Computed values

GGA-PBEsol gives RhCo2Ag in P3m1 a volume of 13 Å³/atom.